Formula & Symmetry & Theory & Remark & Result \\
\hline
ScHf4N5 & I4/m, tetragonal & DFT-r2SCAN & - & elongation ratio of the Wulff shape 1; particle flatness (Wulff model) 1; mean surface energy of the equilibrium morphology 1.671 J m⁻²; nanoparticle formation energy (size 5 nm) -1.806 eV/atom; equilibrium crystal shape (ECS) sphericity Ψ 0.81 \\
Mn3Ir5 & Cmmm, orthorhombic & DFT-r2SCAN & - & elongation ratio of the Wulff shape 1.01; particle flatness (Wulff model) 1.01; mean surface energy of the equilibrium morphology 2.38 J m⁻²; nanoparticle formation energy (size 5 nm) -0.058 eV/atom; equilibrium crystal shape (ECS) sphericity Ψ 0.92 \\
Ba2IrO5 & Pnma, orthorhombic & DFT-r2SCAN & - & elongation ratio of the Wulff shape 1.639; particle flatness (Wulff model) 1.25; Wulff area ratio A_{hkl}/A_total for the dominant form 38 %; mean surface energy of the equilibrium morphology 0.65 J m⁻²; nanoparticle formation energy (size 5 nm) -1.983 eV/atom; equilibrium crystal shape (ECS) sphericity Ψ 0.88 \\
CsCd4As3 & P4/mmm, tetragonal & r²SCAN+rVV10 & - & elongation ratio of the Wulff shape 1; particle flatness (Wulff model) 1.6; mean surface energy of the equilibrium morphology 0.45 J m⁻²; nanoparticle formation energy (size 5 nm) -0.253 eV/atom; equilibrium crystal shape (ECS) sphericity Ψ 0.89 \\
Ba3Al3N5 & P-1, triclinic & DFT-r2SCAN & - & elongation ratio of the Wulff shape 1.04; particle flatness (Wulff model) 1.88; Wulff area ratio A_{hkl}/A_total for the dominant form 28 %; mean surface energy of the equilibrium morphology 0.75 J m⁻²; nanoparticle formation energy (size 5 nm) -1.065 eV/atom; equilibrium crystal shape (ECS) sphericity Ψ 0.84 \\
NdYTe2 & R3m, rhombohedral & r²SCAN+rVV10 & - & elongation ratio of the Wulff shape 1.03; particle flatness (Wulff model) 1; mean surface energy of the equilibrium morphology 0.79 J m⁻²; nanoparticle formation energy (size 5 nm) -1.441 eV/atom \\
AcIr2In2 & P4/nmm, tetragonal & DFT-r2SCAN & - & elongation ratio of the Wulff shape 1.09; particle flatness (Wulff model) 1; Wulff area ratio A_{hkl}/A_total for the dominant form 20 %; mean surface energy of the equilibrium morphology 1.13 J m⁻²; nanoparticle formation energy (size 5 nm) -0.305 eV/atom; equilibrium crystal shape (ECS) sphericity Ψ 0.97 \\
NdCo12B6 & R-3m, rhombohedral & DFT-r2SCAN & - & elongation ratio of the Wulff shape 1; particle flatness (Wulff model) 1; Wulff area ratio A_{hkl}/A_total for the dominant form 16 %; mean surface energy of the equilibrium morphology 2.54 J m⁻²; nanoparticle formation energy (size 5 nm) -0.053 eV/atom; equilibrium crystal shape (ECS) sphericity Ψ 0.98 \\
MgAu2F8 & P21/c, monoclinic & r²SCAN+rVV10 & - & elongation ratio of the Wulff shape 1.132; particle flatness (Wulff model) 1.39; Wulff area ratio A_{hkl}/A_total for the dominant form 34 %; mean surface energy of the equilibrium morphology 0.49 J m⁻²; nanoparticle formation energy (size 5 nm) -1.877 eV/atom; equilibrium crystal shape (ECS) sphericity Ψ 0.90 \\
Cs2LiRuI6 & P-3m1, trigonal & r²SCAN+rVV10 & - & elongation ratio of the Wulff shape 1.3; particle flatness (Wulff model) 1; mean surface energy of the equilibrium morphology 0.20 J m⁻²; nanoparticle formation energy (size 5 nm) -0.989 eV/atom \\
La3Ni3Si7 & Amm2, orthorhombic & DFT-r2SCAN & - & elongation ratio of the Wulff shape 1.12; particle flatness (Wulff model) 1.007; Wulff area ratio A_{hkl}/A_total for the dominant form 40 %; mean surface energy of the equilibrium morphology 1.30 J m⁻²; nanoparticle formation energy (size 5 nm) -0.592 eV/atom; equilibrium crystal shape (ECS) sphericity Ψ 0.95 \\
CoGa4 & R-3m, rhombohedral & r²SCAN+rVV10 & with most of the surface rearranged & elongation ratio of the Wulff shape 1; particle flatness (Wulff model) 1.001; Wulff area ratio A_{hkl}/A_total for the dominant form 28 %; mean surface energy of the equilibrium morphology 1.19 J m⁻²; nanoparticle formation energy (size 5 nm) 0.080 eV/atom; equilibrium crystal shape (ECS) sphericity Ψ 0.97 \\
PtCu2 & I41/amd, tetragonal & r²SCAN+rVV10 & - & elongation ratio of the Wulff shape 1; particle flatness (Wulff model) 1.007; mean surface energy of the equilibrium morphology 2.11 J m⁻²; nanoparticle formation energy (size 5 nm) 0.059 eV/atom; equilibrium crystal shape (ECS) sphericity Ψ 0.94 \\
Hf2Cr2C3 & C2/m, monoclinic & DFT-r2SCAN & - & elongation ratio of the Wulff shape 1.02; particle flatness (Wulff model) 1.1; mean surface energy of the equilibrium morphology 1.947 J m⁻²; nanoparticle formation energy (size 5 nm) -0.360 eV/atom \\
Al7C3N3 & P63mc, hexagonal & DFT-r2SCAN & - & elongation ratio of the Wulff shape 1; particle flatness (Wulff model) 1.22; Wulff area ratio A_{hkl}/A_total for the dominant form 60 %; mean surface energy of the equilibrium morphology 1.397 J m⁻²; nanoparticle formation energy (size 5 nm) -0.623 eV/atom \\
lutetia & Ia-3, cubic & r²SCAN+rVV10 & - & elongation ratio of the Wulff shape 1; particle flatness (Wulff model) 1; mean surface energy of the equilibrium morphology 1.354 J m⁻²; nanoparticle formation energy (size 5 nm) -3.751 eV/atom; equilibrium crystal shape (ECS) sphericity Ψ 0.85 \\